Simulation summary

With PBEsol, we obtain for L12 MnPt3(111) surface in Pm-3m, cubic (8.9 Å thick layer) a nearest-neighbor distance averaged over all atoms of 2.697 Å, a film thickness measured between the outermost atomic centers of 6.759 Å and a shortest interatomic distance of 2.674 Å. With r2SCAN, we obtain for a (010) slab of scandium indium aluminum nitride Sc2In3AlN6 in C2/m, monoclinic (14.4 Å thick layer) a nearest-neighbor distance averaged over all atoms of 2.151 Å, a film thickness measured between the outermost atomic centers of 12.78 Å and a shortest interatomic distance of 1.987 Å. With PBE, we obtain for ordered InP0.5Sb0.5(11-20) surface in R-3m, rhombohedral (4.0 Å thick layer) a nearest-neighbor distance averaged over all atoms of 2.639 Å, a film thickness measured between the outermost atomic centers of 2.851 Å and a shortest interatomic distance of 2.568 Å. With PBEsol, we obtain for a (100) slab of scandium ruthenium carbide Sc3RuC4 in Immm, orthorhombic (8.2 Å thick layer) a nearest-neighbor distance averaged over all atoms of 1.846 Å, a film thickness measured between the outermost atomic centers of 6.493 Å and a shortest interatomic distance of 1.350 Å. With PBEsol, we obtain for ordered In0.4Al0.6As(11-20) surface in R3m, rhombohedral (4.1 Å thick layer) a nearest-neighbor distance averaged over all atoms of 2.461 Å, a film thickness measured between the outermost atomic centers of 2.883 Å and a shortest interatomic distance of 2.398 Å. Calculations on tetragonal platinum monosulfide(101) surface (9.0 Å thick layer) with r2SCAN yield a nearest-neighbor distance averaged over all atoms of 2.272 Å, a film thickness measured between the outermost atomic centers of 7.468 Å and a shortest interatomic distance of 2.223 Å. With PBEsol, we obtain for the (010) surface of HfPtSi2 in Pmc21 (20.4 Å film) a nearest-neighbor distance averaged over all atoms of 2.533 Å, a film thickness measured between the outermost atomic centers of 19.43 Å and a shortest interatomic distance of 2.445 Å. Calculations on the (0001) surface of α-quartz SiO2 in P3221 (11.0 Å film) with PBE yield a nearest-neighbor distance averaged over all atoms of 1.603 Å, a film thickness measured between the outermost atomic centers of 10.28 Å and a shortest interatomic distance of 1.527 Å.